{"compound": "one cadmium atom on an unsupported 1T-phase ZrS2 monolayer with one sulfur vacancy on the upper side", "system": "at the highest point of the minimum-energy path through the sheet", "method": "r2SCAN+rVV10", "remark": "the spin state depends on the k-mesh", "Hirshfeld moment of Cd [μB]": 0.00, "net spin moment [μB]": 0.0}